According to r2SCAN, He migration by the interstitial mechanism in In2O3 (bixbyite, charge 0) (remark: this method missed its lab check) has a migration barrier in all three dimensions of 0.96 eV. At the r2SCAN level, the (110) facet of Co2TaAl [Fm-3m, cubic] (Co2TaAl termination above Co2TaAl) shows an outward displacement of the outermost Co atoms relative to the slab centre of -0.13 angstrom, an outward displacement of the outermost Ta atoms relative to the slab centre of -0.01 angstrom and an outward displacement of the outermost Al atoms relative to the slab centre of 0.05 angstrom. At the r2SCAN with HSE06 band edges level, an oxygen self-interstitial (O_i) in NaLi3SiO4 [I4_1/a, tetragonal] (in the growth limit that most favours this defect) shows a midgap formation energy of 2.21 eV. According to HSE06, substitutional zirconium on the scandium site (Zr_Sc) in BaSc2Si3O10 [P2_1/m, monoclinic] has a (+/0) charge transition level above the VBM of 5.50 eV, a (+/0) charge transition level below the CBM of 1.34 eV, a (0/−) charge transition level above the VBM of 6.26 eV and a (0/−) charge transition level below the CBM of 0.57 eV. According to r2SCAN+rVV10, the (101) surface of C6H6CdN10O2S [P-1] (ending in 2 O (out of C2H2O2N) over S (out of NS), N (out of NS), N, HN2, C2H2N (out of C2H2O2N) and CHN, from the bulk band edges) has an ionization potential (IP) of 6.74 eV. At the HSE06 level, tellurium on a lattice site (Te_Si) in Si-I shows a net spin moment at charge +2 of 0 μB, a net spin moment at charge +1 of 1 μB and a net spin moment at charge 0 of 0 μB. According to r2SCAN+rVV10 with HSE06 band edges, substitutional tin on the indium site (Sn_In) in CuInGeSe4 [I-4, tetragonal] has a (+/0) charge transition level above the VBM of 1.28 eV, a (+/0) charge transition level below the CBM of 0.46 eV, a (0/−) charge transition level above the VBM of 1.45 eV and a (0/−) charge transition level below the CBM of 0.28 eV. According to r2SCAN with HSE06 band edges, substitutional magnesium on the gallium site (Mg_Ga) in CdGa4As4Se [R3m, rhombohedral] (3a position (0, 0, 0.2), optimal growth conditions for forming this defect) has a midgap formation energy of 0.81 eV. According to r2SCAN+rVV10 with HSE06 band edges, an oxygen-site vacancy (V_O) in beta-TeO2 (8c position, (x, y, z) = (0.21, 0.08, 0.67)) (remark: further charges may be stable) has a zero-phonon transition energy for hole capture by the q = +1 defect of 1.66 eV, a lattice reorganization energy λ (h⁺ capture, initial q = +1) of 1.43 eV, a mean phonon energy ħω for hole capture at q = +1 of 30 meV, a lower bound on the HR factor for hole capture at charge +1 of 47.6 and a ΔEb (classical, nonradiative hole capture, q = +1) of 0.01 eV. At the r2SCAN+rVV10 level, C5H5AgClN3O3 [P2_12_12, orthorhombic] shows an exfoliation energy of the unrelaxed monolayer of 25.8 meV/Å^2, a d_interlayer (bulk) of 6.53 angstrom and a shortest interatomic distance between layers of 1.89 angstrom. According to HSE06, a complex of boron on a lattice site and indium on a lattice site (B_Ge–In_Ge) in diamond-cubic Ge has a pairing energy (positive = bound) for EF at the VBM of -0.15 eV, a pairing energy (positive = bound) for EF at midgap of -0.15 eV, a pairing energy (positive = bound) for EF at the CBM of -0.15 eV and a pairing energy (positive = bound) for neutral defects of -0.15 eV. At the r2SCAN level, the (010) facet of Y3Cu2 [Cmmm, orthorhombic] (Y termination above Y and Cu and, on the other side, Y termination above Cu) shows an average surface energy of the two slab faces of 0.98 J/m2 and a mean tensile surface stress averaged over in-plane directions of 1.4 N/m. At the HSE06 level, N on Se's site in α-GeSe [Pnma] shows an emission linewidth at 300 K for electron capture by the 0 charge state of 0.34 eV. At the r2SCAN+U level, CaVO3 [P-1, triclinic] shows an energy above the ground-state hull of 11 meV per atom and a theoretical density of 4.28 g/cm³. When CaVO3 (perovskite type, Pnma) is measured, the density is 4.291 g/cm³ (X-ray cell volume). At the r2SCAN level, C on Si's site next to interstitial F in alpha-quartz SiO2 [P3221] (remark: C_Si–F_i(+1) can rearrange into a lower defect; C_Si–F_i(0) can rearrange into a lower defect; C_Si–F_i can rearrange into a lower defect) shows a (+/0) charge transition level above the VBM of 0.79 eV. At the r2SCAN level, potassium diffusing interstitially in zinc-blende ZnS (q = +1) (remark: The lowest form's or the saddle's largest moves, in the smaller cell and then in HSE06, add up to over 0.8 Å, so HSE06's value is less sure; this method missed its lab check) shows a migration barrier in all three dimensions of 0.28 eV.